Relaxed structures from a DFT study of Sn on As's site in Ga7AlAs8 (F-43m)

They can include metastable forms and reference structures, such as a clean host or a free molecule. Learned potentials proposed many of the starting structures, and made any amorphous part.

A periodic cell (Al4As31Ga28Sn, charge -1), relaxed in r2SCAN:
64
Lattice="0 11.3396 0 -11.3396 0 0 0 0 11.3396" pbc="T T T"
Ga -5.673 5.667 0.011
As -7.079 1.389 1.376
As -1.418 1.42 1.408
As -4.235 4.233 1.397
As -9.949 4.259 1.376
As -7.105 7.106 1.396
As -1.419 7.089 1.417
As -9.92 9.92 1.408
As -4.249 9.919 1.416
Ga -8.506 0.011 2.825
Ga -11.327 2.833 2.826
Ga -5.643 2.783 2.794
Ga -8.551 5.697 2.791
Ga -2.845 5.668 2.831
Ga -5.671 8.495 2.831
Ga -0.011 8.519 2.832
Ga -2.817 11.326 2.83
As -4.226 1.389 4.234
Sn -7.053 4.287 4.246
As -1.411 4.255 4.245
As -9.948 7.111 4.235
As -7.083 9.929 4.245
As -1.402 9.936 4.247
As -9.949 1.389 4.258
As -4.23 7.108 4.262
Ga -2.814 8.526 5.648
Ga -5.664 0.009 5.67
Ga -8.529 2.812 5.669
Ga -2.835 2.835 5.657
Ga -11.33 5.674 5.67
Ga -8.503 8.505 5.658
Al -0.006 11.333 5.67
Al -5.596 5.741 5.759
As -7.099 1.409 7.093
As -1.411 1.424 7.082
As -9.931 4.241 7.094
As -4.206 4.26 7.12
As -7.079 7.131 7.118
As -1.417 7.096 7.083
As -9.915 9.928 7.081
As -4.243 9.923 7.085
Ga -2.832 0.01 8.499
Ga -5.665 2.833 8.492
Ga 0 2.847 8.503
Ga -8.506 5.675 8.494
Ga -2.811 5.674 8.524
Ga -11.328 8.506 8.497
Ga -5.666 8.527 8.522
Ga -8.491 11.338 8.503
As -9.924 1.415 9.912
As -4.255 1.414 9.924
As -7.084 4.254 9.914
As -1.406 4.251 9.916
As -9.927 7.085 9.925
As -4.256 7.084 9.927
As -7.086 9.932 9.916
As -1.416 9.921 9.916
Ga -11.336 0.003 11.335
Ga -8.504 2.835 11.333
Ga -2.823 2.847 11.318
Al -0.018 5.669 11.328
Ga -8.492 8.517 11.316
Ga -2.835 8.503 11.338
Al -5.669 11.321 11.327

A periodic cell (Al4As31Ga28Sn, charge +1), relaxed in r2SCAN with forces of up to 0.12 eV/Å left:
64
Lattice="0 11.3396 0 -11.3396 0 0 0 0 11.3396" pbc="T T T"
Ga -11.334 0.006 0.009
Ga -8.493 2.847 0.02
Ga -5.681 5.659 0.013
Al -0.009 5.68 0.013
Al -5.66 11.331 0.012
As -7.083 1.418 1.428
As -1.418 1.416 1.416
As -4.215 4.247 1.381
As -9.922 4.257 1.428
As -7.093 7.124 1.381
As -1.424 7.096 1.415
As -9.923 9.921 1.416
As -4.244 9.915 1.415
Ga -8.507 0.011 2.845
Ga -11.328 2.833 2.845
Ga -5.521 2.795 2.822
Ga -2.823 5.664 2.826
Ga -8.545 5.819 2.822
Ga -5.676 8.517 2.826
Ga -0.03 8.539 2.83
Ga -2.8 11.31 2.83
Sn -7.136 4.204 4.203
As -4.24 7.1 4.23
As -9.96 1.379 4.266
As -4.2 1.354 4.257
As -1.417 4.251 4.251
As -9.986 7.139 4.257
As -7.088 9.923 4.251
As -1.415 9.924 4.259
Ga -5.677 0.005 5.676
Ga -8.559 2.781 5.733
Ga -2.808 2.818 5.665
Ga -11.335 5.662 5.676
Ga -8.522 8.531 5.665
Ga -2.82 8.52 5.669
Al -0.017 11.322 5.688
Al -5.545 5.794 5.773
As -7.104 1.388 7.113
As -1.412 1.414 7.106
As -9.952 4.236 7.113
As -4.249 4.211 7.094
As -7.128 7.09 7.094
As -1.424 7.083 7.085
As -9.925 9.928 7.106
As -4.256 9.916 7.085
Ga -2.834 0.006 8.512
Ga -5.69 2.817 8.517
Ga -0.002 2.836 8.528
Ga -8.522 5.65 8.517
Ga -2.822 5.684 8.516
Ga -11.334 8.505 8.512
Ga -5.656 8.518 8.516
Ga -8.503 11.338 8.528
As -9.921 1.418 9.941
As -4.262 1.407 9.93
As -7.091 4.249 9.925
As -1.416 4.245 9.921
As -9.933 7.077 9.93
As -4.272 7.068 9.921
As -7.095 9.924 9.921
As -1.421 9.919 9.924
Ga -2.815 2.831 11.32
Ga -8.508 8.524 11.319
Ga -2.837 8.503 11.332

A periodic cell (Al4As31Ga28Sn, charge +1, atomic moments summing to 1.2 μB), relaxed in r2SCAN with forces of up to 0.16 eV/Å left:
64
Lattice="0 11.3396 0 -11.3396 0 0 0 0 11.3396" pbc="T T T"
As -7.098 1.401 1.397
As -1.416 1.423 1.413
As -9.938 4.24 1.397
As -4.214 4.262 1.378
As -7.078 7.124 1.379
As -1.417 7.093 1.416
As -9.916 9.923 1.412
As -4.246 9.921 1.417
Ga -5.57 2.783 2.73
Ga -8.556 5.767 2.73
Ga -8.509 0.008 2.843
Ga -11.331 2.83 2.843
Ga -2.824 5.671 2.832
Ga -5.669 8.515 2.833
Ga -0.006 8.522 2.815
Ga -2.817 11.332 2.816
As -1.413 4.253 4.247
As -4.223 7.116 4.238
As -7.086 9.926 4.247
As -9.958 1.38 4.262
As -4.238 1.399 4.261
Sn -7.093 4.246 4.254
As -9.94 7.1 4.26
As -1.41 9.928 4.252
Ga -5.681 0.004 5.674
Ga -8.559 2.78 5.707
Ga -2.817 2.836 5.663
Ga -11.335 5.658 5.673
Ga -8.502 8.52 5.663
Ga -2.815 8.524 5.657
Al -0.014 11.325 5.679
Al -5.552 5.785 5.758
As -7.1 1.398 7.107
As -1.414 1.419 7.09
As -9.941 4.239 7.106
As -4.226 4.237 7.11
As -7.101 7.112 7.109
As -1.415 7.091 7.081
As -9.921 9.923 7.089
As -4.247 9.924 7.081
Ga -2.832 0.009 8.5
Ga -5.678 2.827 8.501
Ga -0.006 2.837 8.511
Ga -8.512 5.662 8.5
Ga -2.814 5.685 8.514
Ga -11.331 8.506 8.5
Ga -5.653 8.524 8.513
Ga -8.503 11.332 8.51
As -9.926 1.412 9.918
As -4.257 1.413 9.924
As -1.409 4.249 9.915
As -7.086 4.253 9.915
As -9.926 7.082 9.923
As -4.253 7.086 9.921
As -7.089 9.929 9.915
As -1.417 9.922 9.919
Ga -11.336 0.004 11.335
Ga -8.502 2.836 11.321
Ga -2.814 2.835 11.308
Ga -5.672 5.667 11.328
Al -0.013 5.681 11.33
Ga -8.505 8.524 11.308
Ga -2.83 8.509 11.333
Al -5.657 11.325 11.331

A periodic cell (Al4As31Ga28Sn, charge +3), relaxed in r2SCAN with forces of up to 0.12 eV/Å left:
64
Lattice="0 11.3396 0 -11.3396 0 0 0 0 11.3396" pbc="T T T"
As -7.115 1.409 1.413
As -1.414 1.424 1.417
As -9.929 4.224 1.411
As -4.202 4.281 1.367
As -7.058 7.138 1.368
As -1.418 7.091 1.416
As -9.916 9.923 1.417
As -4.247 9.92 1.415
Ga -5.524 2.777 2.684
Ga -8.559 5.813 2.684
Ga -2.809 5.672 2.835
Ga -5.667 8.53 2.837
Ga -0.008 8.522 2.801
Ga -2.816 11.331 2.799
Ga -8.512 0.006 2.855
Ga -11.332 2.829 2.856
As -4.217 7.122 4.222
As -9.963 1.376 4.265
As -4.251 1.404 4.275
Sn -7.114 4.229 4.265
As -1.417 4.251 4.25
As -9.933 7.088 4.276
As -7.09 9.923 4.251
As -1.413 9.926 4.254
Ga -5.692 0.001 5.676
Ga -8.571 2.766 5.727
Ga -2.807 2.835 5.667
Ga -11.337 5.647 5.676
Ga -8.502 8.531 5.669
Ga -2.811 8.529 5.662
Al -0.017 11.323 5.687
Al -5.511 5.824 5.77
As -7.102 1.39 7.115
As -1.419 1.414 7.096
As -9.948 4.237 7.114
As -4.239 4.219 7.106
As -7.118 7.096 7.104
As -1.415 7.088 7.079
As -9.925 9.921 7.095
As -4.251 9.923 7.081
Ga -2.831 0.01 8.501
Ga -5.688 2.825 8.506
Ga -0.011 2.828 8.513
Ga -8.515 5.651 8.506
Ga -2.813 5.699 8.511
Ga -11.328 8.508 8.499
Ga -5.642 8.526 8.51
Ga -8.51 11.327 8.513
As -9.933 1.405 9.919
As -4.261 1.413 9.922
As -1.411 4.243 9.913
As -7.088 4.25 9.919
As -9.927 7.079 9.922
As -4.252 7.089 9.918
As -7.095 9.927 9.915
As -1.419 9.918 9.919
Ga -11.335 0.003 11.333
Ga -8.504 2.834 11.308
Ga -2.807 2.825 11.3
Ga -5.671 5.67 11.313
Al -0.011 5.691 11.33
Ga -8.514 8.531 11.3
Ga -2.824 8.514 11.33
Al -5.647 11.328 11.331

A periodic cell (Al4As31Ga28Sn, atomic moments summing to 0.6 μB), relaxed in r2SCAN with forces of up to 0.11 eV/Å left:
64
Lattice="0 11.3396 0 -11.3396 0 0 0 0 11.3396" pbc="T T T"
Ga -8.497 2.841 0.003
Ga -5.676 5.663 0.007
As -7.079 1.404 1.399
As -1.416 1.421 1.407
As -4.222 4.242 1.384
As -9.934 4.26 1.399
As -7.097 7.116 1.384
As -1.421 7.095 1.41
As -9.918 9.923 1.407
As -4.244 9.918 1.41
Ga -8.505 0.012 2.832
Ga -11.326 2.834 2.832
Ga -5.575 2.787 2.8
Ga -2.83 5.666 2.823
Ga -8.551 5.763 2.8
Ga -5.673 8.509 2.823
Ga -0.019 8.531 2.825
Ga -2.807 11.32 2.825
As -4.211 1.372 4.242
Sn -7.09 4.248 4.22
As -1.412 4.254 4.244
As -9.967 7.127 4.242
As -4.231 7.109 4.238
As -7.085 9.926 4.245
As -1.405 9.933 4.248
As -9.952 1.387 4.259
Ga -5.67 0.007 5.67
Ga -8.542 2.796 5.698
Ga -2.82 2.827 5.656
Ga -11.332 5.669 5.669
Ga -8.512 8.518 5.656
Ga -2.813 8.525 5.653
Al -0.009 11.33 5.676
Al -5.566 5.772 5.754
As -7.099 1.399 7.1
As -1.411 1.42 7.089
As -9.94 4.24 7.1
As -4.23 4.235 7.099
As -7.103 7.108 7.099
As -1.419 7.091 7.08
As -9.919 9.928 7.089
As -4.248 9.919 7.08
Ga -2.832 0.008 8.501
Ga -5.677 2.826 8.502
Ga -0.001 2.843 8.51
Ga -8.513 5.662 8.501
Ga -2.817 5.678 8.512
Ga -11.33 8.506 8.501
Ga -5.66 8.521 8.512
Ga -8.497 11.338 8.51
As -9.921 1.419 9.921
As -4.256 1.412 9.922
As -7.087 4.252 9.917
As -1.408 4.25 9.913
As -9.927 7.082 9.923
As -4.263 7.075 9.918
As -7.089 9.93 9.913
As -1.418 9.921 9.916
Ga -11.333 0.005 11.337
Ga -2.816 2.841 11.312
Al -0.011 5.678 11.335
Ga -8.498 8.522 11.312
Ga -2.836 8.503 11.329
Al -5.661 11.328 11.335

A periodic cell (Al4As31Ga28Sn, charge +2, atomic moments summing to 0.6 μB), relaxed in r2SCAN with forces of up to 0.15 eV/Å left:
64
Lattice="0 11.3396 0 -11.3396 0 0 0 0 11.3396" pbc="T T T"
Ga -11.334 0.004 0.003
Ga -8.499 2.84 -0.001
Al -0.01 5.686 0.003
Al -5.655 11.329 0.005
As -7.1 1.413 1.424
As -1.415 1.42 1.419
As -9.929 4.24 1.422
As -4.212 4.263 1.379
As -7.076 7.13 1.377
As -1.422 7.093 1.418
As -9.921 9.922 1.421
As -4.246 9.916 1.417
Ga -5.526 2.786 2.757
Ga -2.819 5.67 2.833
Ga -8.549 5.81 2.754
Ga -5.673 8.525 2.833
Ga -0.017 8.527 2.818
Ga -2.808 11.32 2.816
Ga -8.508 0.006 2.854
Ga -11.329 2.829 2.855
Sn -7.13 4.212 4.247
As -1.42 4.25 4.249
As -4.229 7.115 4.228
As -9.963 1.373 4.268
As -4.223 1.379 4.27
As -9.96 7.11 4.269
As -7.089 9.922 4.257
As -1.416 9.922 4.26
Ga -5.685 0.004 5.679
Ga -8.573 2.768 5.74
Ga -2.806 2.826 5.67
Ga -11.338 5.651 5.677
Ga -8.514 8.53 5.669
Ga -2.817 8.523 5.67
Al -0.018 11.319 5.691
Al -5.524 5.81 5.774
As -7.105 1.385 7.118
As -1.416 1.412 7.105
As -9.953 4.237 7.118
As -4.244 4.213 7.102
As -7.125 7.091 7.098
As -1.42 7.082 7.085
As -9.925 9.924 7.104
As -4.257 9.918 7.085
Ga -2.836 0.006 8.508
Ga -5.691 2.82 8.511
Ga -0.009 2.833 8.526
Ga -8.516 5.648 8.514
Ga -2.818 5.69 8.518
Ga -11.333 8.506 8.508
Ga -5.651 8.518 8.515
Ga -8.507 11.329 8.528
As -9.928 1.414 9.932
As -4.265 1.41 9.927
As -7.089 4.246 9.925
As -1.417 4.243 9.923
As -9.929 7.077 9.926
As -4.264 7.077 9.924
As -7.095 9.921 9.922
As -1.421 9.919 9.922
Ga -2.816 2.827 11.315
Ga -5.677 5.662 11.335
Ga -8.513 8.525 11.314
Ga -2.831 8.507 11.332

A periodic cell (Al4As31Ga28Sn, charge -1), relaxed in r2SCAN:
64
Lattice="0 11.3396 0 -11.3396 0 0 0 0 11.3396" pbc="T T T"
Al -0.005 5.668 0.007
Ga -2.868 8.477 0.028
Al -5.673 11.338 0.007
Ga -11.304 0.036 0.053
As -7.091 1.422 1.419
As -1.408 1.45 1.444
As -9.919 4.25 1.419
As -4.252 4.257 1.416
As -7.085 7.09 1.417
As -1.427 7.072 1.432
As -9.89 9.933 1.445
As -4.271 9.915 1.433
Ga -2.837 0.004 2.826
Ga -5.667 2.835 2.831
Ga -8.506 5.674 2.831
Ga -2.829 5.671 2.84
Ga -11.337 8.504 2.826
Ga -5.671 8.511 2.841
Ga -8.493 0.004 2.854
Ga -11.337 2.848 2.853
As -7.089 4.251 4.249
As -1.424 4.255 4.247
As -7.086 9.917 4.247
As -1.418 9.922 4.247
As -9.937 1.405 4.267
As -4.257 1.416 4.256
As -9.923 7.084 4.255
As -4.261 7.079 4.257
Ga -8.511 2.831 5.666
Ga -2.829 2.848 5.656
Al -5.675 5.666 5.674
Ga -0.003 5.651 5.656
Ga -8.494 8.513 5.657
Ga -2.837 8.505 5.667
Ga -5.69 11.337 5.657
Al -0.013 11.328 5.688
As -7.095 1.417 7.09
As -1.435 1.438 7.067
As -9.924 4.246 7.09
As -4.254 4.252 7.083
As -7.088 7.087 7.084
As -1.407 7.062 7.056
As -9.904 9.906 7.067
As -4.277 9.935 7.058
Ga -2.888 0.046 8.469
Ga -5.683 2.848 8.505
Ga -0.005 2.823 8.507
Ga -8.493 5.658 8.505
Ga -2.838 5.678 8.5
Ga -11.296 8.45 8.467
Ga -5.663 8.504 8.5
Ga -8.519 11.336 8.507
As -9.909 1.432 9.94
As -4.292 1.441 9.921
As -7.087 4.254 9.922
As -1.418 4.256 9.918
As -9.902 7.049 9.921
As -4.275 7.067 9.934
As -7.086 9.923 9.919
Sn -1.406 9.932 9.906
Ga -8.495 2.847 11.33
Ga -2.837 2.832 11.334
Ga -5.68 5.662 11.332
Ga -8.51 8.504 11.333

A periodic cell (Al4As31Ga28Sn, charge +1), relaxed in r2SCAN with forces of up to 0.14 eV/Å left:
64
Lattice="0 11.3396 0 -11.3396 0 0 0 0 11.3396" pbc="T T T"
Ga -8.485 2.856 0.003
Ga -5.688 5.659 0.006
Al -0.013 5.665 0.009
Al -5.676 11.325 0.01
Ga -11.227 0.144 0.07
Ga -2.889 8.451 0.058
As -7.097 1.412 1.412
As -1.457 1.423 1.419
As -9.926 4.245 1.413
As -4.263 4.26 1.431
As -7.088 7.085 1.426
As -1.434 7.057 1.439
As -9.935 9.889 1.403
As -4.281 9.906 1.437
Ga -8.5 0.021 2.841
Ga -11.32 2.847 2.847
Ga -5.672 2.836 2.836
Ga -8.505 5.671 2.835
Ga -5.668 8.503 2.85
Ga -0.025 8.491 2.838
Ga -2.852 11.315 2.839
Ga -2.839 5.673 2.853
As -4.259 1.41 4.249
As -7.092 4.249 4.245
As -1.431 4.25 4.244
As -9.928 7.082 4.246
As -7.09 9.908 4.243
As -1.421 9.919 4.249
As -9.951 1.388 4.256
As -4.26 7.083 4.27
Ga -8.506 2.829 5.649
Ga -5.67 0.012 5.674
Ga -2.839 2.852 5.653
Ga -11.327 5.665 5.668
Al -5.672 5.668 5.675
Ga -8.49 8.504 5.653
Ga -2.823 8.512 5.676
Al -0.02 11.318 5.687
As -7.095 1.418 7.077
As -1.426 1.449 7.054
As -9.914 4.241 7.071
As -4.253 4.253 7.08
As -7.085 7.087 7.079
As -1.412 7.079 7.087
As -9.894 9.909 7.053
As -4.244 9.922 7.101
Ga -2.882 0.154 8.499
Ga -5.694 2.867 8.492
Ga -0.011 2.851 8.488
Ga -8.475 5.648 8.49
Ga -2.839 5.676 8.509
Ga -11.207 8.453 8.491
Ga -5.667 8.5 8.512
Ga -8.495 11.323 8.489
As -9.896 1.444 9.887
As -4.325 1.464 9.933
As -7.089 4.252 9.918
As -1.421 4.254 9.917
As -9.88 7.012 9.925
As -4.283 7.056 9.932
As -7.087 9.92 9.917
Sn -1.445 9.883 9.887
Ga -2.858 2.865 11.33
Ga -8.489 8.488 11.321

A periodic cell (Al4As31Ga28Sn, charge +1, atomic moments summing to 1.3 μB), relaxed in r2SCAN with forces of up to 0.16 eV/Å left:
64
Lattice="0 11.3396 0 -11.3396 0 0 0 0 11.3396" pbc="T T T"
Ga -8.49 2.851 0.001
Ga -5.685 5.656 0.003
Al -0.022 5.665 0.012
Al -5.677 11.319 0.012
Ga -11.247 0.095 0.059
Ga -2.896 8.446 0.059
As -7.088 1.419 1.416
As -1.431 1.436 1.44
As -9.922 4.253 1.415
As -4.257 4.252 1.423
As -7.09 7.083 1.422
As -1.433 7.062 1.444
As -9.906 9.91 1.44
As -4.28 9.908 1.444
Ga -8.493 0.021 2.848
Ga -11.32 2.848 2.848
Ga -5.67 2.835 2.833
Ga -8.506 5.671 2.832
Ga -2.841 5.666 2.847
Ga -5.676 8.5 2.847
Ga -0.016 8.497 2.833
Ga -2.843 11.325 2.832
As -1.427 4.254 4.248
As -7.087 9.915 4.248
As -1.421 9.92 4.249
As -9.934 1.407 4.264
As -4.254 1.413 4.252
As -7.09 4.251 4.25
As -9.927 7.086 4.253
As -4.269 7.073 4.261
Ga -5.685 0.015 5.657
Ga -8.504 2.837 5.66
Ga -2.839 2.854 5.651
Ga -11.326 5.655 5.657
Al -5.677 5.664 5.677
Ga -8.488 8.502 5.651
Ga -2.839 8.503 5.651
Al -0.013 11.328 5.67
As -7.092 1.419 7.09
As -1.412 1.452 7.054
As -9.921 4.248 7.09
As -4.25 4.253 7.088
As -7.089 7.091 7.088
As -1.431 7.067 7.072
As -9.889 9.929 7.054
As -4.273 9.911 7.072
Ga -2.896 0.104 8.406
Ga -11.238 8.444 8.406
Ga -5.677 2.849 8.491
Ga -0.005 2.841 8.507
Ga -8.492 5.665 8.49
Ga -2.843 5.671 8.518
Ga -5.67 8.498 8.517
Ga -8.499 11.336 8.507
As -9.895 1.446 9.915
As -4.281 1.426 9.941
As -7.09 4.252 9.927
As -1.419 4.253 9.919
As -9.916 7.061 9.94
As -4.284 7.057 9.937
As -7.088 9.921 9.919
Sn -1.433 9.908 9.93
Ga -2.837 2.848 11.334
Ga -8.494 8.504 11.333

A periodic cell (Al4As31Ga28Sn, charge +3), relaxed in r2SCAN with forces of up to 0.13 eV/Å left:
64
Lattice="0 11.3396 0 -11.3396 0 0 0 0 11.3396" pbc="T T T"
Ga -8.488 2.857 0.013
Ga -5.691 5.655 0.012
Al -0.037 5.664 0.013
Al -5.685 11.306 0.018
Ga -11.207 0.151 0.06
Ga -2.921 8.425 0.085
As -7.091 1.419 1.416
As -1.452 1.424 1.436
As -9.929 4.255 1.413
As -4.268 4.251 1.429
As -7.099 7.079 1.427
As -9.928 9.899 1.43
As -1.438 7.054 1.454
As -4.292 9.905 1.453
Ga -8.494 0.039 2.844
Ga -5.671 2.838 2.836
Ga -11.307 2.852 2.844
Ga -8.508 5.67 2.834
Ga -5.685 8.493 2.85
Ga -0.032 8.497 2.835
Ga -2.85 11.311 2.836
Ga -2.848 5.661 2.851
As -9.935 7.089 4.25
As -7.095 9.91 4.248
As -9.936 1.41 4.263
As -4.255 1.41 4.252
As -7.096 4.249 4.25
As -1.435 4.25 4.251
As -4.279 7.067 4.259
As -1.428 9.918 4.25
Ga -8.485 8.493 5.647
Ga -2.844 8.499 5.634
Ga -5.683 0.028 5.656
Ga -8.499 2.842 5.656
Ga -2.85 2.857 5.651
Ga -11.314 5.66 5.655
Al -5.679 5.663 5.678
Al -0.017 11.329 5.654
As -1.399 1.46 7.048
As -9.878 9.952 7.041
As -7.094 1.417 7.091
As -9.926 4.248 7.089
As -4.251 4.253 7.094
As -7.091 7.093 7.091
As -1.454 7.072 7.082
As -4.271 9.887 7.087
Ga -11.198 8.444 8.348
Ga -2.914 0.149 8.36
Ga -5.676 2.849 8.478
Ga -0.011 2.859 8.508
Ga -8.493 5.667 8.475
Ga -2.849 5.668 8.532
Ga -5.679 8.494 8.533
Ga -8.486 11.334 8.51
As -9.887 1.459 9.893
As -7.095 4.251 9.931
As -1.427 4.25 9.922
As -9.936 7.072 9.947
As -4.295 7.051 9.94
As -7.096 9.916 9.924
As -4.276 1.411 9.959
Sn -1.445 9.878 9.958
Ga -2.842 2.861 11.336
Ga -8.492 8.503 11.334

A periodic cell (Al4As31Ga28Sn, atomic moments summing to 0.6 μB), relaxed in r2SCAN with forces of up to 0.12 eV/Å left:
64
Lattice="0 11.3396 0 -11.3396 0 0 0 0 11.3396" pbc="T T T"
Ga -5.682 5.658 -0.001
Al -0.01 5.667 0.008
Ga -2.879 8.462 0.045
Al -5.675 11.33 0.007
Ga -11.257 0.085 0.061
As -7.094 1.417 1.415
As -1.434 1.433 1.429
As -9.923 4.247 1.415
As -4.255 4.256 1.423
As -7.084 7.085 1.422
As -1.43 7.065 1.436
As -9.909 9.908 1.429
As -4.277 9.911 1.436
Ga -8.496 0.012 2.847
Ga -11.328 2.845 2.847
Ga -5.67 2.836 2.833
Ga -8.505 5.671 2.833
Ga -2.835 5.672 2.845
Ga -5.67 8.507 2.845
Ga -0.013 8.495 2.834
Ga -2.845 11.328 2.833
As -7.091 4.251 4.25
As -1.428 4.253 4.244
As -7.088 9.913 4.246
As -1.419 9.921 4.249
As -9.944 1.397 4.26
As -4.257 1.415 4.252
As -9.926 7.082 4.252
As -4.26 7.082 4.263
Ga -5.682 0.007 5.663
Ga -8.511 2.83 5.658
Ga -2.833 2.851 5.654
Ga -11.335 5.658 5.663
Al -5.673 5.668 5.676
Ga -8.491 8.507 5.655
Ga -2.831 8.509 5.672
Al -0.016 11.324 5.688
As -7.096 1.42 7.082
As -1.432 1.444 7.06
As -9.921 4.246 7.082
As -4.253 4.253 7.083
As -7.088 7.088 7.083
As -1.411 7.074 7.075
As -9.897 9.909 7.061
As -4.267 9.93 7.075
Ga -2.89 0.099 8.479
Ga -0.009 2.835 8.496
Ga -5.689 2.857 8.498
Ga -8.484 5.653 8.498
Ga -2.838 5.676 8.507
Ga -11.244 8.452 8.479
Ga -5.665 8.503 8.507
Ga -8.506 11.332 8.497
As -9.903 1.439 9.914
As -4.31 1.452 9.926
As -7.088 4.254 9.92
As -1.418 4.253 9.917
As -9.89 7.032 9.926
As -4.278 7.063 9.933
As -7.089 9.922 9.917
Sn -1.43 9.912 9.897
Ga -2.847 2.846 11.328
Ga -8.489 2.851 11.335
Ga -8.496 8.494 11.328

A periodic cell (Al4As31Ga28Sn, charge +2, atomic moments summing to 0.6 μB), relaxed in r2SCAN with forces of up to 0.13 eV/Å left:
64
Lattice="0 11.3396 0 -11.3396 0 0 0 0 11.3396" pbc="T T T"
Ga -8.488 2.854 0.004
Ga -5.686 5.658 0.007
Al -0.025 5.663 0.011
Al -5.678 11.315 0.012
Ga -11.207 0.143 0.075
Ga -2.904 8.437 0.073
As -7.093 1.414 1.411
As -1.453 1.42 1.427
As -9.927 4.248 1.411
As -4.261 4.256 1.428
As -7.088 7.082 1.427
As -1.436 7.055 1.445
As -9.926 9.89 1.422
As -4.286 9.904 1.445
Ga -8.496 0.03 2.845
Ga -11.312 2.847 2.846
Ga -5.672 2.836 2.831
Ga -8.505 5.669 2.831
Ga -0.028 8.49 2.837
Ga -2.851 11.313 2.838
Ga -2.844 5.668 2.853
Ga -5.673 8.498 2.853
As -7.092 4.248 4.246
As -1.431 4.251 4.246
As -9.929 7.084 4.249
As -7.09 9.91 4.247
As -1.423 9.917 4.248
As -9.942 1.399 4.263
As -4.258 1.411 4.251
As -4.266 7.076 4.268
Ga -2.844 2.855 5.649
Ga -8.485 8.497 5.649
Ga -5.676 0.02 5.665
Ga -8.502 2.837 5.653
Ga -11.32 5.663 5.662
Al -5.675 5.665 5.676
Ga -2.833 8.508 5.659
Al -0.018 11.321 5.671
As -1.409 1.458 7.047
As -9.885 9.929 7.047
As -7.095 1.418 7.084
As -9.92 4.246 7.082
As -4.25 4.252 7.087
As -7.087 7.09 7.086
As -1.431 7.078 7.088
As -4.256 9.91 7.095
Ga -2.893 0.157 8.427
Ga -11.193 8.445 8.423
Ga -5.685 2.859 8.481
Ga -0.011 2.855 8.499
Ga -8.482 5.657 8.481
Ga -2.843 5.671 8.52
Ga -5.669 8.498 8.52
Ga -8.488 11.326 8.499
As -9.893 1.447 9.889
As -4.301 1.443 9.946
As -7.09 4.251 9.926
As -1.422 4.253 9.919
As -9.901 7.039 9.942
As -4.287 7.054 9.934
As -7.087 9.918 9.92
Sn -1.454 9.883 9.915
Ga -2.846 2.863 11.332
Ga -8.483 8.496 11.329

A periodic cell (Al8As63Ga56Sn, atomic moments summing to 0.6 μB), relaxed in r2SCAN:
128
Lattice="-11.3396 0 11.3396 0 11.3396 11.3396 -11.3396 11.3396 0" pbc="T T T"
As -1.419 1.415 1.42
As -4.255 4.25 1.416
As -7.09 7.089 1.412
As -9.927 9.922 1.417
Ga -5.676 8.494 2.839
Ga -11.337 14.172 2.836
Ga -2.836 5.647 2.852
As -4.254 1.416 4.252
As -1.415 4.249 4.252
As -7.087 4.254 4.254
As -9.929 7.09 4.252
As -4.252 7.087 4.251
As -12.756 9.926 4.26
As -7.09 9.931 4.252
As -9.922 12.755 4.254
Ga -2.84 2.851 5.658
Al -5.676 5.675 5.666
Ga -0.001 5.668 5.669
Ga -14.181 8.51 5.672
Ga -8.501 8.495 5.666
Ga -2.834 8.504 5.668
Ga -5.669 11.341 5.673
Al -11.352 11.35 5.673
Ga -8.506 14.174 5.669
As -7.091 1.416 7.086
As -9.927 4.25 7.087
As -4.264 4.263 7.077
As -12.764 7.056 7.06
As -7.09 7.088 7.09
As -1.42 7.085 7.087
As -15.621 9.933 7.061
As -9.923 9.927 7.08
As -4.253 9.922 7.087
As -12.772 12.791 7.057
As -7.089 12.755 7.089
As -9.923 15.593 7.087
Ga -14.234 11.398 8.445
Ga -5.684 2.851 8.5
Ga -8.488 5.646 8.504
Ga -11.281 8.391 8.45
Ga -17.011 8.51 8.502
Ga -5.67 8.505 8.507
Ga -8.505 11.337 8.515
Ga -2.835 11.34 8.506
Ga -11.344 14.17 8.504
Ga -5.668 14.173 8.504
Ga -14.177 17.002 8.503
As -9.924 1.415 9.922
As -7.089 4.249 9.929
As -12.755 4.253 9.927
As -15.624 7.053 9.916
As -9.889 7.052 9.928
As -4.253 7.086 9.922
As -18.427 9.925 9.925
Sn -12.764 9.944 9.918
As -7.083 9.921 9.927
As -1.419 9.919 9.923
As -15.623 12.792 9.909
As -9.891 12.791 9.932
As -4.253 12.755 9.922
As -12.757 15.592 9.925
As -7.09 15.588 9.919
As -9.924 18.425 9.921
Al -11.339 5.664 11.343
Ga -5.672 5.67 11.342
Ga -8.506 8.508 11.346
Ga -2.838 8.504 11.344
Al -17.008 11.347 11.327
Al -5.673 11.344 11.341
Ga -0.004 11.339 11.339
Ga -19.847 14.171 11.343
Ga -14.176 14.169 11.339
Ga -8.494 14.189 11.346
Ga -2.834 14.17 11.337
Al -11.345 17.013 11.337
Ga -5.687 16.988 11.338
Ga -14.228 8.391 11.394
Ga -11.283 11.389 11.392
As -9.924 4.248 12.756
As -12.756 7.05 12.79
As -7.089 7.084 12.76
As -15.603 9.924 12.757
As -9.896 9.934 12.785
As -4.26 9.924 12.754
As -18.425 12.755 12.756
As -12.746 12.789 12.787
As -7.088 12.757 12.76
As -15.597 15.592 12.759
As -9.926 15.605 12.756
As -12.76 18.425 12.758
Ga -11.339 8.507 14.172
Ga -19.849 11.344 14.17
Ga -14.166 11.335 14.17
Ga -8.492 11.331 14.189
Ga -17.014 14.173 14.178
Ga -11.336 14.188 14.186
Ga -5.672 14.167 14.175
Ga -19.846 17.003 14.176
Ga -14.178 17.01 14.177
Ga -8.506 17.008 14.176
Ga -17.01 19.843 14.177
Ga -11.349 19.848 14.175
Ga -14.177 22.673 14.176
As -9.923 7.085 15.592
As -12.756 9.921 15.595
As -7.088 9.922 15.593
As -15.592 12.754 15.59
As -9.921 12.758 15.592
As -18.425 15.593 15.597
As -12.761 15.59 15.592
As -15.594 18.426 15.593
Ga -8.505 8.504 17.009
Al -11.342 11.343 17.005
Ga -5.683 11.331 16.998
Ga -14.177 14.173 17.01
Ga -8.507 14.168 17.009
Al -17.012 17.014 17.01
Ga -11.344 16.989 16.995
As -9.929 9.924 18.419
As -12.759 12.754 18.425
As -15.6 15.588 18.419
As -18.429 18.427 18.426
Ga -11.338 8.504 19.842
Ga -8.508 11.333 19.843
Ga -11.346 14.17 19.846
Ga -19.844 17.011 19.843
Ga -14.178 16.994 19.842
Ga -19.849 19.847 22.673
